DFT results

compound & symmetry & case & functional & result \\
\hline
ordered Hf0.5Zr0.5O2 & P21, monoclinic & - & r²SCAN & magnetic moment 0.00 μ_B/atom \\
Ta3N5 & Cmcm & - & HSE06+D3 & computed band gap 2.26 eV \\
Cu2ZnGeTe3S & Cm, monoclinic & - & r²SCAN & magnetic moment 0.00 μ_B/atom \\
NbPd7 & I4/mmm, tetragonal & - & linear response in r2SCAN & dimensionless e-ph coupling constant 0.14 \\
Ca3Mg4Sn4 & Immm, orthorhombic & - & r2SCAN with spin-orbit coupling & signed inversion gap at the r2SCAN level (positive if normal, negative if inverted) -0.32 eV \\
ZnAlAsS & R3m, rhombohedral & - & perturbation theory (r2SCAN) & high-frequency dielectric constant ε∞ used in the AMSET calculation 6.8 \\
Er3RuC4 & Immm & (112) surface & r²SCAN & E_surf 1.39 J/m² \\
MgPt8 & I4/mmm, tetragonal & (411) face & r²SCAN & work function 5.26 eV \\